Task: estimate the DFT-LDA result for wurtzite Al0.67Sc0.33N with Si on 2.08% of the cation sites and C on 2.08% of the anion sites (stress-free, one quasi-random Al31Sc16SiCN47 cell, uniform polarization reversal through the layered hexagonal structure) (remark: the same calculation in r2SCAN+rVV10 missed its lab check; real films switch at far lower fields).
Answer: ideal coercive field from the steepest point of the switching energy profile, forward 8.9 MV/cm and intrinsic E<sub>c</sub> from the steepest slope of the path (backward) 9.3 MV/cm

Q: What does DD-r2SCAN give for the Sn-Lu pair (Sn<sub>Hf</sub>–Lu<sub>Hf</sub>) in m-hafnium oxide (lowest-energy configuration for each charge state) (remark: the supercell may bias an open shell's anisotropy; not checked against measurements)?
A: The slope of the defect formation energy versus biaxial strain in the (001) plane (tensile positive) for charge state 0 is -73 meV/% and the strain derivative of the defect formation energy under uniaxial tension along [100], charge state 0 is -27 meV/%.

Q: What does optB88-vdW//rev-vdW-DF2 give for the reaction Rh(EtCp)(CO)2* → Rh(EtCp)(CO)* + CO* on Rh(111) precovered with 10.2 O per nm² (lateral cell area: 1.57 nm²) (remark: the same calculation in rev-vdW-DF2 missed its lab check on clean surfaces' barriers)?
A: The activation barrier relative to the adsorbed reactant is 0.25 eV, the energy of the activated complex relative to the reactant in the gas phase is -2.25 eV and the transition-state destabilization relative to the clean surface, both energies referenced to the gas (positive = less stable) is 1.12 eV.

Q: What does DFT (PBEsol) give for the band of the O-H stretch of OH bonded to Hf (the highest in wavenumber of 3 such; one mode per cell) at the reacting site before the step Hf-O-H* + TiCl4 → Hf-O-TiCl3* + HCl (earlier: HfCl4 binds at O-H and loses Cl as HCl, then H2O replaces the grafted group's Cl with OH, releasing HCl (three times)) on low-cristobalite SiO<sub>2</sub>(101) (single-silanol coverage: 4.9 nm⁻²) (A<sub>cell</sub> = 1.6 nm²) (remark: not checked against measurements; rough, from few k-points)?
A: The in-plane IR intensity per cell (x + y) is 78 km/mol.

Q: What does DFT (r2SCAN) give for Nb replacing Al in B3 aluminum phosphide?
A: The net atomic charge of Nb from Bader analysis, defect charge state +2 is 1.62 e, the net atomic charge of Nb from Bader analysis, defect charge state +1 is 1.50 e and the net atomic charge of Nb from Bader analysis, defect charge state 0 is 1.33 e.

Task: estimate the DFT (r2SCAN) result for B on Si's site next to P on Si's site in HfSiO4 (I41/amd) (charge 0, Cs symmetry, atom: the defect's B, with 4 O as neighbours).
Answer: on-site force constant along the stiffest axis (all other atoms fixed) 25.5 eV/Å², intermediate principal value of the onsite force-constant tensor Φ<sub>ii</sub> (all other atoms clamped) 20.7 eV/Å² and smallest eigenvalue of the on-site force-constant matrix with all other atoms held fixed 20.6 eV/Å²

Q: What does HSE06+D3(BJ)//r2SCAN+rVV10 give for a 6-atom Ir cluster on bare monoclinic WO3(001) (lowest form found, unreacted with the surface) (remark: the same calculation in r2SCAN+rVV10 missed its lab check)?
A: The cluster binding energy per atom with respect to atoms in vacuum (> 0 if bound) is 4.52 eV and the reaction energy for dissociation into adsorbed fragments of 4 and 2 atoms is 3.28 eV.

Q: What does rev-vdW-DF2 on r2SCAN+rVV10 geometries give for the reaction Y-O + NH3 → Y-NH2 + H-O of one molecule with one Y-O bond in amorphous Y2Si2O7 (at one 2.3 Å bond picked as typical, with the attacked Y bonded to 7 O, and the leaving O to 4 Y at angles of 98°, 105° and 125° to the bond) (remark: the same calculation in r2SCAN+rVV10 missed its lab check on reaction energies; a learned potential made the glass; other bonds change too; the search is unsure in glasses with a metal; the attacked bond doesn't fully break)?
A: The reaction energy relative to the gas-phase molecule and the pristine glass (negative = exothermic) is 1.05 eV.

Task: estimate the RPBE//rev-vdW-DF2 result for the elementary step Si<sub>3</sub>H<sub>8</sub>* ⟶ SiH<sub>3</sub>SiH<sub>2</sub>* + SiH<sub>3</sub>* on NbSi<sub>2</sub>(10-12) (Si termination) precovered with 3.9 N(CH<sub>3</sub>)<sub>2</sub>/nm² (lateral cell area: 1.53 nm²) (remark: not checked against measurements; an adsorbed state may be short-lived; it may split as it lands; the surface itself rearranges; the layer rearranges into a higher form than its reference, and a lower one may exist).
Answer: reaction energy E<sub>rxn</sub>, non-interacting separate adsorbates 0.40 eV

Q: What does LAK on r2SCAN geometries give for an O atom (bonded to 2 In and 2 Zn; 3.19 Å from the defect) at interstitial H (charge -1; as a hydroxyl; nearest metals Zn at 2.4 Å, In at 2.5 Å, Zn at 2.6 Å, In at 2.7 Å and Zn at 2.7 Å) in amorphous In-Zn oxide (In:Zn = 1:2) (remark: such values missed their lab check; a learned potential made the glass; it may ionize in a larger cell; metals trap two of the electrons, and in HSE06 such forms are almost never as stable as charge +1)?
A: The ¹⁷O NMR quadrupolar coupling parameter C_Q is 1.79 MHz.

Q: What does DFT (r2SCAN) give for amorphous gallium zinc oxide (Ga:Zn = 2:1 in atomic ratio) with interstitial chlorine (charge -1, as a chloride ion, with Cl bonded to Zn at 2.31 Å, Zn at 2.40 Å) (remark: a learned potential made the glass)?
A: The harmonic wavenumber of the highest localised defect vibration (host immobilised) is 291 cm-1 and the Bader charge q<sub>Bader</sub> of that Cl is -0.64 e.

Task: estimate the DFT (r2SCAN) result for one helium atom captured by a single vacancy in titanium (P6<sub>3</sub>/mmc, hexagonal) (He at a site neighboring 3 Ti).
Answer: smallest ħω of the three localized He modes in a rigid host lattice 27 meV, second-lowest of the three local vibrational mode energies of He (host atoms fixed) 37 meV and energy of the highest of the three local vibrational modes of He in a frozen host lattice 52 meV